At the DFT (r2SCAN) level, an O atom (bonded to 3 Ga; 3.38 Å from the defect) at an O vacancy (charge 0; the missing O was bonded to 1 In, 1 Ga and 2 Zn; nearest metals Zn at 1.8 Å, Ga at 1.9 Å, In at 2.0 Å, Zn at 2.5 Å and Zn at 3.7 Å) in amorphous InGaZnO4 (cooled at 270 K/ps) (remark: not checked against measurements; a learned potential made the glass; with the core hole its sign may differ) shows an initial-state chemical shift of the O 1s binding energy from its mean in the defect-free film of 0.07 eV and an initial-state chemical shift of the O 1s XPS binding energy from the same atom's defect-free value of 0.00 eV.
According to DFT (r2SCAN), an O atom (bonded to 4 Zn; 3.46 Å from the defect) at an O vacancy (charge +2; the missing O was bonded to 2 In and 1 Zn; nearest metals Zn at 2.1 Å, In at 2.4 Å, In at 2.4 Å, Zn at 3.0 Å and In at 3.3 Å) in In-Ga-Zn oxide (amorphous, 5:1:6 metal atomic ratio) (remark: not checked against measurements; a learned potential made the glass; includes a lasting rearrangement of the glass; without the cell's charged background, about 0.2 eV higher per unit of positive charge; with the core hole its sign may differ) has an initial-state chemical shift of the O 1s binding energy from its mean in the defect-free film of -0.17 eV and an initial-state chemical shift of the O 1s XPS binding energy from the same atom's defect-free value of -0.04 eV.
According to DFT (r2SCAN), an O atom (bonded to 2 Ga and 1 Zn; 3.38 Å from the defect) at an O vacancy (charge 0; the missing O was bonded to 3 Ga; nearest metals Ga at 1.6 Å, Ga at 1.7 Å, Ga at 2.4 Å, Ga at 2.8 Å and Zn at 3.1 Å) in amorphous Ga-Zn oxide (Ga:Zn = 2:1) (remark: not checked against measurements; a learned potential made the glass; includes a lasting rearrangement of the glass; with the core hole its sign may differ) has an initial-state chemical shift of the O 1s binding energy from its mean in the defect-free film of 0.29 eV and an initial-state chemical shift of the O 1s XPS binding energy from the same atom's defect-free value of 0.09 eV.
According to DFT (r2SCAN), an O atom (bonded to 2 Ga and 1 Zn; 3.48 Å from the defect) at interstitial H (charge -1; as a hydroxyl; nearest metals Zn at 2.3 Å, Zn at 2.4 Å, Ga at 2.5 Å, In at 2.7 Å and In at 3.0 Å) in In-Ga-Zn oxide (amorphous, 1:2:1 metal atomic ratio) (remark: not checked against measurements; a learned potential made the glass; metals trap two of the electrons, and in HSE06 such forms are almost never as stable as charge +1; without the cell's charged background, about 0.2 eV higher per unit of positive charge; with the core hole its sign may differ) has an initial-state chemical shift of the O 1s binding energy from its mean in the defect-free film of 0.08 eV and an initial-state chemical shift of the O 1s XPS binding energy from the same atom's defect-free value of 0.00 eV.
According to DFT (r2SCAN), an O atom (bonded to 3 Ga; 3.38 Å from the defect) at an O vacancy (charge +2; the missing O was bonded to 2 Ga and 1 Zn; nearest metals Ga at 2.0 Å, Zn at 2.4 Å, Ga at 2.9 Å, Ga at 3.0 Å and Ga at 3.1 Å) in amorphous Ga-Zn-O with Ga:Zn = 5:1 (remark: not checked against measurements; a learned potential made the glass; includes a lasting rearrangement of the glass; without the cell's charged background, about 0.2 eV higher per unit of positive charge; with the core hole its sign may differ) has an initial-state chemical shift of the O 1s binding energy from its mean in the defect-free film of 0.84 eV and an initial-state chemical shift of the O 1s XPS binding energy from the same atom's defect-free value of 0.42 eV.
According to DFT (r2SCAN), an O atom (neighbours Ga at 1.89 Å (which has 4 O), Ga at 1.93 Å (4 O), Ga at 1.93 Å (4 O)) in In-Ga-Zn oxide (amorphous, 1:4:1 metal atomic ratio) (defect-free, melt-quenched sample 1) (remark: not checked against measurements; a learned potential made the glass) has an initial-state chemical shift of the O 1s binding energy from its mean in the defect-free film of 0.94 eV.
According to DFT (r2SCAN), an O atom (bonded to 2 In, 1 Ga and 1 Zn; to 1 In, 1 Ga and 1 Zn without the defect; 3.71 Å from the defect) at interstitial H (charge +1; as a hydroxyl; nearest metals Ga at 2.2 Å, Ga at 2.5 Å, Ga at 2.7 Å, In at 2.8 Å and Ga at 3.3 Å) in In-Ga-Zn oxide (amorphous, 2:2:1 metal atomic ratio) (remark: not checked against measurements; a learned potential made the glass; without the cell's charged background, about 0.2 eV higher per unit of positive charge; with the core hole its sign may differ) has an initial-state chemical shift of the O 1s binding energy from its mean in the defect-free film of 0.17 eV and an initial-state chemical shift of the O 1s XPS binding energy from the same atom's defect-free value of 0.11 eV.
At the DFT (r2SCAN) level, an O atom (of a hydroxyl; neighbours In at 2.22 Å (which has 6 O), In at 2.24 Å (6 O), In at 2.65 Å (6 O); H at 0.974 Å; 0.97 Å from the defect) at interstitial H (charge -1; as a hydroxyl; nearest metals Zn at 2.6 Å, In at 2.7 Å, In at 2.8 Å, Zn at 2.9 Å and In at 3.1 Å) in amorphous In-Zn-O with In:Zn = 2:1 (remark: not checked against measurements; a learned potential made the glass; it may ionize in a larger cell; metals trap two of the electrons, and in HSE06 such forms are almost never as stable as charge +1; without the cell's charged background, about 0.2 eV higher per unit of positive charge; with the core hole its sign may differ) shows an initial-state chemical shift of the O 1s binding energy from its mean in the defect-free film of 0.59 eV and an initial-state chemical shift of the O 1s XPS binding energy from the same atom's defect-free value of 0.83 eV.
According to DFT (r2SCAN), an O atom (bonded to 3 In; 2.97 Å from the defect) at interstitial H (charge -1; as H on metal; nearest metals In at 1.8 Å, Ga at 2.3 Å, Ga at 2.7 Å, Zn at 2.8 Å and Zn at 3.0 Å) in amorphous In-Ga-Zn oxide (In:Ga:Zn = 4:2:3) (remark: not checked against measurements; a learned potential made the glass; usually not the lowest form at this charge; without the cell's charged background, about 0.2 eV higher per unit of positive charge; with the core hole its sign may differ) has an initial-state chemical shift of the O 1s binding energy from its mean in the defect-free film of -0.35 eV and an initial-state chemical shift of the O 1s XPS binding energy from the same atom's defect-free value of -0.18 eV.
According to DFT (r2SCAN), an O atom (bonded to 1 In and 3 Zn; 3.43 Å from the defect) at an O vacancy (charge +2; the missing O was bonded to 2 In and 1 Ga; nearest metals In at 2.2 Å, Ga at 2.5 Å, In at 2.5 Å, Zn at 3.4 Å and In at 3.9 Å) in In-Ga-Zn oxide (amorphous, 1:1:2 metal atomic ratio) (remark: not checked against measurements; a learned potential made the glass; includes a lasting rearrangement of the glass; without the cell's charged background, about 0.2 eV higher per unit of positive charge; with the core hole its sign may differ) has an initial-state chemical shift of the O 1s binding energy from its mean in the defect-free film of 0.45 eV and an initial-state chemical shift of the O 1s XPS binding energy from the same atom's defect-free value of 0.14 eV.
At the DFT (r2SCAN) level, an O atom (bonded to 2 In and 2 Ga; 3.41 Å from the defect) at an O vacancy holding one H (charge +1; as H on metal; the missing O was bonded to 2 In and 1 Zn; nearest metals In at 1.9 Å, Zn at 2.3 Å, In at 2.6 Å, Ga at 2.9 Å and Ga at 3.3 Å) in In-Ga-Zn oxide (amorphous, 3:2:1 metal atomic ratio) (remark: not checked against measurements; a learned potential made the glass; includes a lasting rearrangement of the glass; without the cell's charged background, about 0.2 eV higher per unit of positive charge; with the core hole its sign may differ) shows an initial-state chemical shift of the O 1s binding energy from its mean in the defect-free film of 0.43 eV and an initial-state chemical shift of the O 1s XPS binding energy from the same atom's defect-free value of 0.08 eV.
At the DFT (r2SCAN) level, an O atom (bonded to 1 In and 4 Zn; 3.68 Å from the defect) at interstitial H (charge +1; as a hydroxyl; nearest metals Zn at 2.2 Å, Zn at 2.3 Å, In at 2.7 Å, In at 2.8 Å and Zn at 2.9 Å) in amorphous In-Zn-O with In:Zn = 1:3 (remark: not checked against measurements; a learned potential made the glass; without the cell's charged background, about 0.2 eV higher per unit of positive charge; with the core hole its sign may differ) shows an initial-state chemical shift of the O 1s binding energy from its mean in the defect-free film of 0.10 eV and an initial-state chemical shift of the O 1s XPS binding energy from the same atom's defect-free value of 0.24 eV.